{"compound": "ZrRbCsF6", "space_group": "P-3m1, #164", "system": "+1.5% uniaxial strain along [1-100], other dimensions held", "method": "MACE-MPA-0 (machine-learned potential)", "E_strain [meV/atom]": 0.425, "applied uniaxial stress (σ > 0 for tension) [GPa]": 0.420}
{"compound": "Sn3Zn2HgP6", "space_group": "P-4m2, #115", "system": "+1.5% biaxial strain in the (001) plane", "method": "PBE", "E_strain [meV/atom]": 3.026, "average in-plane normal stress (+ tensile, − compressive) [GPa]": 1.338}
{"compound": "ordered Ge0.125Si0.875", "space_group": "P-43m, #215", "system": "-2.25% biaxial strain in the (001) plane", "method": "PBE", "E_strain [meV/atom]": 11.22, "average in-plane normal stress (+ tensile, − compressive) [GPa]": -3.957}
{"compound": "ordered PbS0.6Se0.4", "space_group": "R-3m, #166", "system": "+4.5% biaxial strain in the (0001) plane, other dimensions held", "method": "PET-OMAD-S (machine-learned potential)", "E_strain [meV/atom]": 34.12, "average in-plane normal stress (+ tensile, − compressive) [GPa]": 4.181}
{"compound": "K2TaNbO6", "space_group": "Pm", "system": "-1.5% biaxial strain in the (001) plane", "method": "PET-MAD-S 1.6 (machine-learned potential)", "E_strain [meV/atom]": 4.149, "average in-plane normal stress (+ tensile, − compressive) [GPa]": -3.573}
{"compound": "Al5CuAg4", "space_group": "P-6m2, #187", "system": "+1.12% shear strain between [11-20] and [0001]", "method": "EAM (force field)", "remark": "doubtful: it relaxed to a cell whose proportions differ from the given one's by over 8%", "E_strain [meV/atom]": 0.139, "shear stress τ [GPa]": 0.241}
{"compound": "BiSb3S3Te3", "space_group": "R3m", "system": "-3% uniaxial strain along [100]", "method": "PET-OMat-S+D3(BJ) (machine-learned potential)", "E_strain [meV/atom]": 3.305, "applied uniaxial stress (σ > 0 for tension) [GPa]": -1.216}
{"compound": "CdK4P2", "space_group": "R-3m, #166", "system": "+3% uniaxial strain along [0001], other dimensions held", "method": "revPBE+D3(BJ)", "E_strain [meV/atom]": 3.691, "applied uniaxial stress (σ > 0 for tension) [GPa]": 1.183}
{"compound": "TaNbP2", "space_group": "C2", "system": "+1% biaxial strain in the (010) plane, other dimensions held", "method": "PBE", "E_strain [meV/atom]": 4.609, "average in-plane normal stress (+ tensile, − compressive) [GPa]": 4.770}
{"compound": "ordered InTe0.5Se0.5", "space_group": "Cm, #8", "system": "-1.6% uniaxial strain along [100]", "method": "PBE+D4", "E_strain [meV/atom]": 1.241, "applied uniaxial stress (σ > 0 for tension) [GPa]": -0.769}
{"compound": "AlGa5N6", "space_group": "Cm, #8", "system": "-1.5% biaxial strain in the (001) plane", "method": "PET-OMAD-S+D3(BJ) (machine-learned potential)", "E_strain [meV/atom]": 5.498, "average in-plane normal stress (+ tensile, − compressive) [GPa]": -5.417}
{"compound": "InGa4AlP6", "space_group": "R3", "system": "-1% biaxial strain in the (0001) plane", "method": "GFN1-xTB (tight binding)", "E_strain [meV/atom]": 2.238, "average in-plane normal stress (+ tensile, − compressive) [GPa]": -1.617}